{"formula": "Na3Cd2PaS6", "sg": "C2/m", "xc": "r2SCAN with spin–orbit coupling", "spin splitting of the valence band [meV]": 0.00, "spin-splitting coefficient α_VB [eV Å]": 0.00, "conduction-band spin splitting [meV]": 0.00, "SOC-induced spin-splitting parameter α (conduction band) [eV Å]": 0.00}
{"formula": "KSrFeCl₅", "sg": "C2/c", "xc": "r2SCAN+U+rVV10", "calculated band gap [eV]": 3.0}